Calculated properties

[HSE06 on r2SCAN geometries] low-density a-InGaZnO4 model with ρ = 5.24 g·cm⁻³, O atom (bonded to 1 In, 1 Ga and 1 Zn at 1.87 to 2.04 Å), pristine, quenched model 3 (remark: such values missed their lab check; a learned potential made the glass): C_Q (e²qQ/h) of ¹⁷O = 5.47 MHz